Computed values

| compound | system | functional | result |
|---|---|---|---|
| gaseous SnH3 | name: tin trihydride | ωB97M-V//ωB97X-D3(BJ) | Sn 5p character of the excess-electron orbital in the relaxed anion 67 %; Sn 5s character of the excess-electron orbital in the relaxed anion 20 %; H 1s character of the excess-electron orbital in the relaxed anion 13 %; rms radius of the added electron's orbital at the anion equilibrium geometry 1.9 Å |
| gaseous Sn(OtBu) | name: (tert-butoxo)tin | ωB97M-V//ωB97X-D3(BJ) | Sn 5p character of the excess-electron orbital in the relaxed anion 92 %; O 2p character of the excess-electron orbital in the relaxed anion 6 %; rms radius of the added electron's orbital at the anion equilibrium geometry 2.2 Å |